alpha-VO5S was studied in r²SCAN+U, where its modulus of elasticity in shear equals 49 GPa and its E-modulus equals 112 GPa.
Within r2SCAN meta-GGA, MoCoP (space group Pnma) is found to have a V/N of 11.9 Å3/atom.
Within r²SCAN+rVV10, MgCa3Te4 (space group Pm-3m, No. 221) is found to have a magnetic moment of 0.00 μB per atom.
A (111)-oriented surface of Al2Y6C (space group Fm-3m, No. 225) was studied in r2SCAN meta-GGA, where its surface energy γ equals 1.06 J m⁻².
Within r2SCAN meta-GGA, the (001) surface of Sc6Ag5 (space group Immm) is found to have a workfunction of 3.11 eV.
Ge3Si (space group P3m1) was studied in HSE06 hybrid DFT, where its calculated E_g^dir equals 0.62 eV, its calculated SOC-corrected band gap equals 0.53 eV, its density equals 4.61 g/cm³ and its energy relative to competing phases equals 27 meV/atom.
BaKRb4 (space group P4/mmm, No. 123) was studied in r2SCAN meta-GGA, where its V/N equals 85.8 Å3/atom.
fergusonite NbNdO4 was studied in r2SCAN meta-GGA (remark: 4f moments left out), where its magnetic moment equals 0.00 μB per atom.
RaSiO3 (space group P-1, No. 2) was studied in r2SCAN meta-GGA, where its bulk modulus equals 69 GPa.
Within r2SCAN meta-GGA, Zr2PbCaO6 (space group Pmc2_1, No. 26) (remark: with spin-orbit coupling) is found to have an energy relative to competing phases of 34 meV/atom.
Ta4Cu2O11 (space group C2/c, No. 15) was studied in r²SCAN+U, where its ΔE_f equals -2.71 eV/atom.
fcc Ag was studied in r2SCAN meta-GGA, where its magnetic moment equals 0.00 μB per atom.
Ni2BaF6 (space group P4/m, No. 83) was studied in r²SCAN+U, where its density equals 4.90 g/cm³ and its energy relative to competing phases equals 41 meV/atom.
GaMg12P3N4 (space group P4/mmm, No. 123) was studied in r2SCAN meta-GGA, where its magnetic moment equals 0.02 μB per atom.
Within r2SCAN meta-GGA, Zn6BaK4P6 (space group P312, No. 149) is found to have a ratio of the r2SCAN band gap to the average electron effective mass of 2 eV/mₑ.
V2LuLaO6 (space group P2_1, No. 4) was studied in r²SCAN+U, where its bulk modulus equals 185 GPa.